## ordered W0.5Mo0.5S1.5Te0.5 (space group P3m1), point defect Mo_Te^{0}, cell size N_atoms = 24
rev-vdW-DF2 results
average outward displacement of the defect's nearest neighbors: -0.083 Å
max. displacement of host atoms: 0.100 Å

## In3Al3P2Sb4 (space group P3m1), neutral P vacancy (site 2 of 2), 36-atom cell
r2SCAN meta-GGA results
average outward displacement of the defect's nearest neighbors: -0.291 Å
max. displacement of host atoms: 0.618 Å

## Mg (space group R-3m), point defect V_Mg^{0} (site 1 of 2), cell size N_atoms = 27
DFT (PBE) results
average outward displacement of the defect's nearest neighbors: -0.025 Å
max. displacement of host atoms: 0.032 Å

## Pt3Zn3Al2 (space group Pm), point defect V_Pt^{0} (site 2 of 3), cell size N_atoms = 32
r2SCAN meta-GGA results
average outward displacement of the defect's nearest neighbors: -0.011 Å
max. displacement of host atoms: 0.189 Å

## CuAl3 (space group C2/m), point defect V_Cu^{0}, cell size N_atoms = 48
r2SCAN meta-GGA results
average outward displacement of the defect's nearest neighbors: -0.001 Å
max. displacement of host atoms: 0.046 Å

## NbWS2Se2 (space group P-6m2), point defect V_W^{0}, cell size N_atoms = 24
r²SCAN+D3(BJ) results
average outward displacement of the defect's nearest neighbors: 0.020 Å
max. displacement of host atoms: 0.095 Å

## NiFe (space group R-3m), point defect V_Fe^{0}, cell size N_atoms = 32
DFT (PBEsol) results
average outward displacement of the defect's nearest neighbors: -0.037 Å
max. displacement of host atoms: 0.050 Å

## ordered Sn0.2Ge0.8 (space group Cm), point defect V_Ge^{0} (site 5 of 5), cell size N_atoms = 30
DFT (PBEsol) results
average outward displacement of the defect's nearest neighbors: -0.480 Å
max. displacement of host atoms: 0.559 Å

## Cd2ZnSSe2 (space group I-4m2), neutral Se vacancy, 30-atom cell
r2SCAN meta-GGA results
average outward displacement of the defect's nearest neighbors: -0.085 Å
max. displacement of host atoms: 0.730 Å

## Mg14HfSn (space group Amm2), point defect V_Mg^{0} (site 5 of 7), cell size N_atoms = 32
DFT (PBE) results
average outward displacement of the defect's nearest neighbors: -0.027 Å
max. displacement of host atoms: 0.133 Å

## CdBe4S3Se2 (space group R3m), point defect Be_S^{0} (site 1 of 3), cell size N_atoms = 40
DFT (PBEsol) results
average outward displacement of the defect's nearest neighbors: 0.013 Å
max. displacement of host atoms: 0.193 Å

## ordered W0.25Mo0.75Te2 (space group P-6m2), point defect V_Te^{0} (site 1 of 4), cell size N_atoms = 36
rVV10 results
average outward displacement of the defect's nearest neighbors: 0.482 Å
max. displacement of host atoms: 1.769 Å

## PtSeTe (space group P3m1), point defect V_Te^{0}, cell size N_atoms = 27
r²SCAN+D3(BJ) results
average outward displacement of the defect's nearest neighbors: 0.032 Å
max. displacement of host atoms: 0.120 Å

## SbBN2 (space group P-3m1), neutral B vacancy, 32-atom cell
rev-vdW-DF2 results
average outward displacement of the defect's nearest neighbors: 0.350 Å
max. displacement of host atoms: 0.395 Å

## TaNbC2 (space group P4/mmm), neutral Nb vacancy, 32-atom cell
r2SCAN meta-GGA results
average outward displacement of the defect's nearest neighbors: 0.013 Å
max. displacement of host atoms: 0.072 Å

## inverse perovskite La3InN, point defect V_In^{0}, cell size N_atoms = 40
r2SCAN meta-GGA results
average outward displacement of the defect's nearest neighbors: 0.077 Å
max. displacement of host atoms: 0.077 Å

## ordered Sn0.25Ge0.75 (space group P6_3mc), point defect V_Ge^{0} (next to 3 Ge and 1 Sn), cell size N_atoms = 32
DFT (PBEsol) results
average outward displacement of the defect's nearest neighbors: -0.517 Å
max. displacement of host atoms: 2.015 Å

## Bi3TeSe2 (space group P3m1), point defect Se_Bi^{0} (site 6 of 6), cell size N_atoms = 36
rev-vdW-DF2 results
average outward displacement of the defect's nearest neighbors: 0.054 Å
max. displacement of host atoms: 0.117 Å

## Y2Pd2Pb (space group P4/mbm), point defect Pd_Pb^{0}, cell size N_atoms = 30
r2SCAN meta-GGA results
average outward displacement of the defect's nearest neighbors: -0.057 Å
max. displacement of host atoms: 0.092 Å

## ordered Mg0.25Cd0.375Hg0.375Se (space group P222), point defect V_Hg^{0} (site 1 of 2), cell size N_atoms = 32
DFT (PBE) results
average outward displacement of the defect's nearest neighbors: -0.159 Å
max. displacement of host atoms: 0.176 Å

## CsLiH4SO5 (space group Cm), point defect V_H^{0} (site 2 of 3), cell size N_atoms = 24
DFT (PBE) results
average outward displacement of the defect's nearest neighbors: 0.355 Å
max. displacement of host atoms: 1.157 Å

## ordered BaHg0.5Zn0.5O2 (space group P4/mmm), point defect V_O^{0} (6-fold site), +2% biaxial epitaxial strain on (001) (ordered-phase indexing), 32-atom simulation cell
DFT (PBE) results
average outward displacement of the defect's nearest neighbors: 0.096 Å
max. displacement of host atoms: 0.260 Å

## W3MoGeSi7 (space group I4mm), neutral Si vacancy (next to 1 Ge, 4 Si and 5 W), 24-atom cell
DFT (PBE) results
average outward displacement of the defect's nearest neighbors: -0.032 Å
max. displacement of host atoms: 0.170 Å

## TiNbB4 (space group P6/mmm), neutral Nb vacancy, 24-atom cell
r2SCAN meta-GGA results
average outward displacement of the defect's nearest neighbors: -0.038 Å
max. displacement of host atoms: 0.040 Å